Simulation summary

Task: estimate the PBEsol result for a neutral Au interstitial in CaPt4Au8 (C2/m) (26-atom cell, from the pure elements).
Answer: ΔEf 1.55 eV

Task: estimate the PBEsol result for a neutral zinc monovacancy (VZn) (14-fold site) in Cu₂ScZn₁₀ (P1̄, #2) (pure-element reservoirs, 26-atom supercell).
Answer: ΔEf 1.17 eV

Task: estimate the MS-B86bl result for a neutral Pt vacancy in IrCo6Pt (Pmmm) (32-atom cell, from the pure elements) (remark: doubtful: it includes the strain energy of another functional's geometry).
Answer: ΔEf 1.47 eV

Task: estimate the GAM result for a neutral sulfur monovacancy (VS) (site 4 of 6) in a sheet of S₃SeSnTi (pure-element reservoirs, 36-atom supercell) (remark: doubtful: it includes the strain energy of another functional's geometry).
Answer: ΔEf 0.49 eV

Task: estimate the LDA result for a neutral Ga interstitial in Sr2IrCu3Ga4 (P-4m2) (30-atom cell, from the pure elements) (remark: doubtful: it includes the strain energy of another functional's geometry).
Answer: ΔEf 0.58 eV

Q: What does r2SCAN give for neutral antisite gallium on the boron sublattice (GaB) in As₅BGa₄ (R3m, #160) (pure-element reservoirs, 70-atom supercell)?
A: The ΔEf is -2.24 eV.

Task: estimate the PET-OMAD-S (machine-learned potential) result for a neutral Ir vacancy (4-fold site) in Y2Ir3CoGa4 (P-4m2) (30-atom cell, from the pure elements).
Answer: ΔEf 0.93 eV

Task: estimate the HSE06 result for a neutral Rh-on-Zn antisite in Rh2ZnB (P21/m) (32-atom cell, from the pure elements) (remark: doubtful: it includes the strain energy of another functional's geometry).
Answer: ΔEf 1.50 eV

Task: estimate the r2SCAN+D3(BJ) result for a neutral selenium monovacancy (VSe) (site 4 of 4) in Hf₂S₂Se₄Ta (P3m1, #156) (pure-element reservoirs, 36-atom supercell).
Answer: ΔEf 2.28 eV

Task: estimate the MACE-MPA-0 (machine-learned potential) result for a neutral magnesium monovacancy (VMg) (site 3 of 3) in Mg₃S₂Se (Cc, #9) (pure-element reservoirs, 48-atom supercell).
Answer: ΔEf 4.23 eV

Q: What does PET-OMAD-S (machine-learned potential) give for neutral nitrogen at an interstitial site (Nᵢ) in PS₂Se₃Y₆ (C2/m, #12) (pure-element reservoirs, 36-atom supercell)?
A: The ΔEf is 0.12 eV.

Q: What does HSE06 give for a neutral Sr vacancy (site 2 of 2) in Sr4FeSbO8 (Cmmm) (28-atom cell, from the pure elements) (remark: not the ground state; doubtful: it includes the strain energy of another functional's geometry)?
A: The ΔEf is 7.63 eV.

Q: What does MACE-MPA-0 (machine-learned potential) give for a neutral sulfur monovacancy (VS) (site 2 of 4) in CsIn₅S₈ (C2/m, #12) (pure-element reservoirs, 28-atom supercell)?
A: The ΔEf is 1.72 eV.

Task: estimate the PBEsol result for neutral antisite cobalt on the iron sublattice (CoFe) (next to 8 Co) in Co₇Fe₅Pt₂ (C2/m, #12) (pure-element reservoirs, 28-atom supercell) (remark: doubtful: it relaxed to a cell whose proportions differ from the given one's by over 8%).
Answer: ΔEf 0.39 eV

Q: What does SG4 give for a neutral silicon monovacancy (VSi) in SeSi₃Te₃Y₈ (R3̄m, #166) (pure-element reservoirs, 30-atom supercell) (remark: doubtful: it includes the strain energy of another functional's geometry)?
A: The ΔEf is 2.47 eV.

Task: estimate the r2SCAN result for a neutral fluorine monovacancy (VF) (site 3 of 3) in chromium pentafluoride (C2/c, #15) (36-atom host supercell, Cr-rich regime) (remark: doubtful: it includes the strain energy of another functional's geometry).
Answer: ΔEf -1.98 eV